According to BLYP, the (100) surface of LaRu2Si2 [I4/mmm] (8.4 Å film) has a density of states within about 0.2 eV of the Fermi level of 0.721 states/eV per atom.

According to r²SCAN, tetragonal LaNi2SiGe [I4mm] has a density of states within about 0.2 eV of the Fermi level of 0.723 states/eV per atom.

According to GGA-PBE, a (100) thin film of HfZrSi2 (film thickness ~11 Å, plane indexed on the ordered lattice, Sc replacing the outermost Zr atoms) has a density of states within about 0.2 eV of the Fermi level of 0.451 states/eV per atom.

According to GGA-PBE, hexagonal NaCuAs [P63/mmc] has a density of states within about 0.2 eV of the Fermi level of 0.646 states/eV per atom.

According to GGA-PBEsol, the (10-10) facet of hexagonal ZrN [P63/mmc] (slab thickness = 11.0 Å) has a density of states within about 0.2 eV of the Fermi level of 0.370 states/eV per atom.

According to GGA-PBEsol, monoclinic Si4C3Ge [Cm] has a density of states within about 0.2 eV of the Fermi level of 0.139 states/eV per atom.

According to PBE+D4, Li3Ag2 [P4/mmm] has a density of states within about 0.2 eV of the Fermi level of 0.315 states/eV per atom.

According to GGA-PBE, the (1 1 0) facet of orthorhombic PtNiCu2 [Pmm2] (slab thickness = 4.2 Å) has a density of states within about 0.2 eV of the Fermi level of 1.363 states/eV per atom.

At the GGA-PBE level, a (100) thin film of WGeSi (approx. thickness 8 Å, Pt instead of the outermost Ge) shows a density of states within about 0.2 eV of the Fermi level of 0.707 states/eV per atom.

At the r²SCAN level, the (1 1 0) facet of orthorhombic TiCoCuAl [Pmm2] (slab thickness = 4.4 Å) shows a density of states within about 0.2 eV of the Fermi level of 0.829 states/eV per atom.

At the GGA-PBE level, the (1 1 1) facet of α-AuTi3 [Pm-3m] (slab thickness = 9.3 Å) shows a density of states within about 0.2 eV of the Fermi level of 1.696 states/eV per atom.

According to r²SCAN, monoclinic CaZrCo4Si4 [C2/m] has a density of states within about 0.2 eV of the Fermi level of 0.457 states/eV per atom.

At the r2SCAN+rVV10 level, the (1 0 0) facet of orthorhombic VWSi4 [Cmmm] (slab thickness = 11.2 Å) shows a density of states within about 0.2 eV of the Fermi level of 0.595 states/eV per atom.

According to PW91, a (10-10) thin film of MnZnTe2 (approx. thickness 11 Å, Se instead of the outermost Te) has a density of states within about 0.2 eV of the Fermi level of 0.337 states/eV per atom, a spin polarisation near the Fermi level of 7.48 % and a largest spin moment on one atom of 4.093 μB.

According to RPBE, the (1 0 0) facet of orthorhombic HfTiSi2 [Pmn21] (slab thickness = 7.4 Å) has a density of states within about 0.2 eV of the Fermi level of 0.573 states/eV per atom.

At the GGA-PBE level, the (11-20) facet of trigonal NiCuIn [P3m1] (slab thickness = 6.5 Å) shows a density of states within about 0.2 eV of the Fermi level of 0.586 states/eV per atom.

At the LDA level, L12 Pd3Au shows a density of states within about 0.2 eV of the Fermi level of 1.302 states/eV per atom.

According to GGA-PBE, the (1 1 0) facet of monoclinic NbW6 [C2/m] (slab thickness = 8.8 Å) has a density of states within about 0.2 eV of the Fermi level of 0.737 states/eV per atom.

According to GGA-PBE, the (11-20) surface of Co2PtNi2 [R3m] (7.7 Å film) has a density of states within about 0.2 eV of the Fermi level of 1.310 states/eV per atom, a spin polarisation near the Fermi level of -72.97 % and a largest spin moment on one atom of 1.968 μB.

According to GGA-PBE, the (0 1 0) facet of orthorhombic YTlGe [Cmcm] (slab thickness = 20.7 Å) (remark: doubtful) has a density of states within about 0.2 eV of the Fermi level of 0.501 states/eV per atom.

At the GGA-PBE level, PdAu2 [I4/mmm] shows a density of states within about 0.2 eV of the Fermi level of 0.404 states/eV per atom and a mean Fermi velocity of 7.810 10⁵ m/s.

According to r²SCAN, the (0 1 0) facet of orthorhombic TaAl [Cmmm] (slab thickness = 6.3 Å) has a density of states within about 0.2 eV of the Fermi level of 0.551 states/eV per atom.

At the GGA-PBE level, rutile VO2 shows a density of states within about 0.2 eV of the Fermi level of 0.511 states/eV per atom, a spin polarisation near the Fermi level of 96.65 % and a largest spin moment on one atom of 1.051 μB.

At the GGA-PBEsol level, the (0 0 1) facet of orthorhombic TaW2 [Fmmm] (slab thickness = 13.5 Å) shows a density of states within about 0.2 eV of the Fermi level of 0.605 states/eV per atom.